Calculated properties

Formula	Symmetry	System	Method	Remark	Surface energy [J/m2]
Hf₄NbC₂N₃	I4mm	(1 1 0) surface, 4.5-Å-thick slab	DFT-r2SCAN	-	1.75
Fe₃As	P6₃/mmc	(0001) surface, 8.4-Å-thick slab	HSE03	doubtful: it includes the strain energy of another functional's geometry	1.14
CaYSe₂F	P4/nmm	(1 0 0) surface, 7.9-Å-thick slab	BEEF-vdW	doubtful: it includes the strain energy of another functional's geometry	0.66
SnCoGe	F-43m	(110) surface, 6.2 Å film	DFT-PBEsol	-	1.09
Ga₂SiSe	I4̄2d	(1 1 0) surface, 4.0-Å-thick slab	PET-OMat-S (machine-learned potential)	-	0.49
Ti4In	Immm	(010) surface, 5.8 Å film	DFT (LDA)	doubtful: it includes the strain energy of another functional's geometry	2.12
Ag₂In₃	C2/m	(1 0 0) surface, 13.5-Å-thick slab	DFT-HSE06	doubtful: it includes the strain energy of another functional's geometry	0.41
PdNiIn₂Bi	P3m1	(112̄0) surface, 4.5-Å-thick slab	DFT-r2SCAN	-	0.63